uncovered W(100) substrate, one impact of a neutral 8 eV He atom, incidence along the surface normal, impact parameter 1.18 Å with respect to first-layer W and 1.37 Å with respect to W at 1.5 Å depth, surface temperature 0 K, depth counted downward from the top host atom by r²SCAN molecular dynamics (remark: one trajectory, not a mean) → projectile kinetic energy at 0.7 fs 7.97 eV, projectile kinetic energy at 4 fs 7.88 eV, projectile kinetic energy at 7.3 fs 7.67 eV, projectile kinetic energy at 10.8 fs 7.00 eV, projectile kinetic energy at 14.6 fs 4.32 eV, projectile kinetic energy at 19.1 fs 4.51 eV
graphite(0001), one impact of a neutral 14 eV Ar atom, incident at 45° from the normal, on a line that passes 1.47 Å from C at the top and 0.92 Å from C at the top, slab at 0 K, depths below the host's highest atom, negative above it by r²SCAN molecular dynamics (remark: one trajectory, not a mean) → projectile kinetic energy at 1.3 fs 14.03 eV, projectile kinetic energy at 9.2 fs 13.95 eV, projectile kinetic energy at 17.2 fs 13.46 eV, projectile kinetic energy at 25.4 fs 11.56 eV, projectile kinetic energy at 34.8 fs 7.75 eV, projectile kinetic energy at 46.1 fs 6.01 eV
amorphous SiO2 with 1.4 free OH per nm², one impact of a neutral 50 eV Ar atom, incident at 75° from the normal, on a line that passes 1.57 Å from O 0.6 Å below the top and 1.87 Å from O 0.4 Å below the top, slab at 0 K, depths below the host's highest atom, negative above it by r²SCAN molecular dynamics (remark: one trajectory, not a mean; a learned potential made the glass) → projectile kinetic energy at 23.7 fs 43.17 eV, projectile kinetic energy at 26.4 fs 41.78 eV, projectile kinetic energy at 40.4 fs 38.74 eV, projectile kinetic energy at 54.6 fs 39.53 eV, projectile kinetic energy at 64 fs 39.43 eV, projectile kinetic energy at 78.1 fs 39.79 eV
clean (-111) surface of monoclinic HfO2, one impact of a neutral 25 eV He atom, incident along the normal, aimed at a point 0.1 Å from the highest Hf atom, on a line that passes 1.69 Å from O at the top and 0.10 Å from Hf 0.9 Å below the top, slab at 0 K, depths below the host's highest atom, negative above it by r²SCAN molecular dynamics (remark: one trajectory, not a mean) → projectile kinetic energy at 13.4 fs 22.72 eV, projectile kinetic energy at 15.4 fs 22.93 eV, projectile kinetic energy at 17.3 fs 22.96 eV
uncovered Cu(111) substrate, one impact of a neutral 35 eV Ar atom, θ = 0° from the surface normal, impact parameters b1 = 0.71 Å and b2 = 1.90 Å (both top-layer Cu), T_slab = 0 K, depth = 0 at the topmost host atom, negative above by r²SCAN molecular dynamics (remark: one trajectory, not a mean) → projectile kinetic energy at 1 fs 35.02 eV, projectile kinetic energy at 6 fs 34.98 eV, projectile kinetic energy at 11 fs 34.75 eV, projectile kinetic energy at 16 fs 33.53 eV, projectile kinetic energy at 21.3 fs 25.00 eV, projectile kinetic energy at 25.2 fs 10.58 eV
NH2/NH-terminated amorphous Si3N4 after structural rearrangement, one impact of a neutral 5 eV H atom, incident along the normal, on a line that passes 1.12 Å from N 4.2 Å below the top and 0.41 Å from Si 5.2 Å below the top, slab at 0 K, at the moment of the greatest force on the projectile by r²SCAN molecular dynamics (remark: the total energy wasn't well conserved; one trajectory, not a mean; a learned potential made the glass) → kinetic energy carried by the projectile 1.05 eV
Si(100)-(2×1), with one Cl on each dimer atom, one impact of a neutral 15 eV Ar atom, incident along the normal, aimed at a point 0.1 Å from the highest atom, which is Cl, on a line that passes 0.10 Å from Cl 1.9 Å above the top and 0.67 Å from Si at the top, slab at 0 K, depths below the host's highest atom, negative above it by r²SCAN molecular dynamics (remark: one trajectory, not a mean) → projectile kinetic energy at 1.3 fs 15.01 eV, projectile kinetic energy at 8.9 fs 14.95 eV, projectile kinetic energy at 16.6 fs 14.02 eV, projectile kinetic energy at 25.1 fs 8.12 eV, projectile kinetic energy at 29.6 fs 3.34 eV, projectile kinetic energy at 62.1 fs 0.40 eV
uncovered Pt(111) substrate, one impact of a neutral 6.8 eV Xe atom, incidence angle 30° from the surface normal, impact parameters 1.18 and 1.58 Å to two top-layer Pt atoms, slab at 0 K, depth measured from the topmost host atom, positive inward by r²SCAN molecular dynamics (remark: one trajectory, not a mean) → projectile kinetic energy at 123.2 fs 2.22 eV, projectile kinetic energy at 159.2 fs 2.51 eV, projectile kinetic energy at 195.2 fs 2.74 eV, projectile kinetic energy at 225.2 fs 2.75 eV, projectile kinetic energy at 291.2 fs 2.68 eV, projectile kinetic energy at 327.2 fs 2.64 eV
1L-MoS2, one impact of a neutral 5 eV H atom, incident along the normal, aimed at a point 0.1 Å from the highest Mo atom, on a line that passes 1.77 Å from S at the top and 1.80 Å from S at the top, slab at 0 K, depths below the host's highest atom, negative above it by r²SCAN molecular dynamics (remark: one trajectory, not a mean) → projectile kinetic energy at 0.3 fs 5.06 eV, projectile kinetic energy at 2.3 fs 5.05 eV, projectile kinetic energy at 4.4 fs 4.87 eV, projectile kinetic energy at 6.4 fs 4.55 eV, projectile kinetic energy at 8.6 fs 4.21 eV, projectile kinetic energy at 10.4 fs 0.05 eV
uncovered Ru(0001) substrate, one impact of a neutral 35 eV Ar atom, normal impact on a slab at 0 K, aimed 0.1 Å off center in the widest gap between top atoms, with top Ru atoms 1.46 and 1.58 Å off the incident axis, signed depth from the topmost host atom, negative outward by r²SCAN molecular dynamics (remark: one trajectory, not a mean) → projectile kinetic energy at 1 fs 35.04 eV, projectile kinetic energy at 6 fs 34.98 eV, projectile kinetic energy at 11 fs 34.62 eV, projectile kinetic energy at 16.1 fs 33.19 eV, projectile kinetic energy at 21.3 fs 28.23 eV, projectile kinetic energy at 27.5 fs 14.88 eV
clean Si0.5Ge0.5(100)-p(2×2) surface with buckled dimers, one impact of a neutral 25 eV Ar atom, normal impact, in-plane distance from the aim point 0.68 Å for Ge (depth 4.4 Å) and 1.25 Å for Si (depth 5.8 Å), sample at 0 K, depths referenced to the topmost host atom, negative outward by r²SCAN molecular dynamics (remark: one trajectory, not a mean) → projectile kinetic energy at 38.1 fs 18.65 eV, projectile kinetic energy at 45.3 fs 13.59 eV, projectile kinetic energy at 54.7 fs 2.17 eV, projectile kinetic energy at 94 fs 0.79 eV, projectile kinetic energy at 215.2 fs 0.03 eV, projectile kinetic energy at 359.2 fs 1.51 eV